Calculated properties

With N12, we obtain for AgAuCl6 in R-3, no. 148 ((0001) in-plane biaxial strain of -1.5%) a mean atomic volume of 25 A^3/atom.